First-principles data

| Compound | Symmetry | Case | Functional | Remark | Transverse speed of sound in a polycrystal [km/s] | Elastic Debye temperature [K] |
|---|---|---|---|---|---|---|
| ScTa5 | No. 65 | 1 GPa | PBEsol | - | 1.828 | 233.6 |
| MnRh5Au2 | I4/mmm | - | PBEsol | not the ground state | 2.694 | 370.7 |
| K2PbCl4 | No. 12 | - | r2SCAN | - | 1.634 | 172.0 |
| ZrTiPd2Si2 | No. 82 | - | PET-OMat-S (machine-learned potential) | - | 2.022 | 257.8 |
| Y4FeZn3 | No. 123 | - | PBEsol | - | 2.237 | 269.9 |
| MgCd3ZnS3Se2 | P1 | P1 order with 47% unlike pairs | SevenNet-0 (machine-learned potential) | - | 1.892 | 215.0 |
| CrAl3 | No. 139 | - | PBEsol | - | 4.779 | 649.3 |
| Ag2CdSiSTe3 | No. 1 | P1 configuration, 50% heteroatomic pairs | PET-MAD-S 1.6 (machine-learned potential) | - | 1.567 | 170.9 |